At the WC level, monoclinic As₃Nb₄P₃Ta₂ (space group Cm, #8) shows a density of states within about 0.4 eV of the Fermi level of 0.264 states/eV per atom. According to MS1, monoclinic Ag₆Cu₃In₂ (space group C2/m, #12) (on the lattice of Au3Ag6In2) has a density of states within about 0.4 eV of the Fermi level of 0.296 states/eV per atom. According to r2SCAN meta-GGA, orthorhombic S₈Ti₅Zr (space group Cmmm, #65) has a density of states within about 0.4 eV of the Fermi level of 0.717 states/eV per atom. According to PBEsol+SOC, hexagonal Co₆Ge₆Ti (space group P6/mmm, #191) has a density of states within about 0.4 eV of the Fermi level of 0.797 states/eV per atom. At the r2SCAN meta-GGA level, La2Co4SiGeN2 (space group Amm2) (no spin) shows a density of states within about 0.4 eV of the Fermi level of 0.831 states/eV per atom and an energy relative to the ferromagnetic start of 106.9 meV per Co atom. At the r2SCAN meta-GGA level, trigonal C₄Mo₂NbSi (space group P3m1, #156) (P3m1 order with 20% unlike pairs) shows a density of states within about 0.4 eV of the Fermi level of 0.456 states/eV per atom. According to AM05, ZnAuAg3 (space group Cm) (Cm order with 100% unlike pairs) has a density of states within about 0.4 eV of the Fermi level of 0.262 states/eV per atom. At the vdW-DF-cx level, rhombohedral Al₈CoMo₂Pt (space group R3, #146) shows a density of states within about 0.4 eV of the Fermi level of 0.402 states/eV per atom. At the r2SCAN meta-GGA level, Sn3Ge2Si (space group P3m1) (+1.5% biaxial strain in the (0001) plane) shows a density of states within about 0.4 eV of the Fermi level of 0.108 states/eV per atom, an energy relative to the unstrained cell of 4.259 meV/atom and a mean in-plane stress, positive in tension of 1.633 GPa. At the DFT (PBEsol) level, tetragonal FeNi₁₂Pt₃ (space group P4/mmm, #123) (at 2 GPa) shows a density of states within about 0.4 eV of the Fermi level of 1.349 states/eV per atom, a spin polarisation near the Fermi level of -47.86 % and a largest spin moment on one atom of 2.812 μB. According to MGGAC, Sr4Ni3PdIn4 (space group Pm) (+2% biaxial strain in the (010) plane) has a density of states within about 0.4 eV of the Fermi level of 0.591 states/eV per atom. At the DFT (PBEsol) level, tetragonal AuNiPdZn₃ (space group I4/mmm, #139) (+1.5% biaxial strain in the (110) plane) shows a density of states within about 0.4 eV of the Fermi level of 0.310 states/eV per atom, an energy relative to the unstrained cell of 3.871 meV/atom and a mean in-plane stress, positive in tension of 3.286 GPa. According to OFR2, Mn3IrRhSe8 (space group Cm) (at 2 GPa) (remark: not the ground state) has a density of states within about 0.4 eV of the Fermi level of 0.476 states/eV per atom, a spin polarisation near the Fermi level of 19.54 % and a largest spin moment on one atom of 3.898 μB. According to DFT (PBEsol), monoclinic Cu₄SSeSi₂Te₄ (space group Cm, #8) has a density of states within about 0.4 eV of the Fermi level of 0.275 states/eV per atom. At the HSE06 hybrid DFT level, orthorhombic As₂GaIn (space group Imma, #74) shows a density of states within about 0.4 eV of the Fermi level of 0.447 states/eV per atom. At the DFT (PBEsol) level, monoclinic Al₆As₄NP (space group Pm, #6) shows a density of states within about 0.4 eV of the Fermi level of 0.034 states/eV per atom. According to HSE12, orthorhombic AlFe₁₄Pb (space group Cmmm, #65) (on the lattice of Fe14AlGe) has a density of states within about 0.4 eV of the Fermi level of 0.244 states/eV per atom, a spin polarisation near the Fermi level of -29.56 % and a largest spin moment on one atom of 3.055 μB. According to r2SCAN meta-GGA, tetragonal Al₂NiRhRu₂ (space group P4mm, #99) (at 5 GPa) has a density of states within about 0.4 eV of the Fermi level of 0.804 states/eV per atom. According to MS0, Sc8AsP3Te4 (space group R-3m) (on the lattice of Sc8AsP3Se4) has a density of states within about 0.4 eV of the Fermi level of 0.355 states/eV per atom. At the DFT (PBEsol) level, C14 Os₂Pu shows a density of states within about 0.4 eV of the Fermi level of 2.166 states/eV per atom, a spin polarisation near the Fermi level of 57.47 % and a largest spin moment on one atom of 4.678 μB. According to r2SCAN meta-GGA, rhombohedral AgSe₈Ti₆ (space group R3̄, #148) has a density of states within about 0.4 eV of the Fermi level of 0.811 states/eV per atom, a shear modulus (Hill average) of 9.11 GPa, a Young's modulus (Hill average) of 25.89 GPa, an elastic constant C11 of 66.05 GPa, an elastic constant C12 of 38.80 GPa and an elastic constant C13 of 48.39 GPa. At the SCAN level, cubic AsCaRh (space group P2₁3, #198) (at 2 GPa) shows a density of states within about 0.4 eV of the Fermi level of 0.304 states/eV per atom. According to rVV10, trigonal Pb₃SeTe₅Zn₃ (space group P3m1, #156) (on the lattice of Cd3Zn3SeTe5) has a density of states within about 0.4 eV of the Fermi level of 0.155 states/eV per atom. At the r2SCAN+rVV10 level, trigonal S₇SeSn₂Ta₂ (space group P3m1, #156) shows a density of states within about 0.4 eV of the Fermi level of 0.303 states/eV per atom, a shear modulus (Hill average) of 26.24 GPa, a Young's modulus (Hill average) of 64.81 GPa, an elastic constant C11 of 149.7 GPa, an elastic constant C12 of 40.00 GPa and an elastic constant C13 of 11.29 GPa.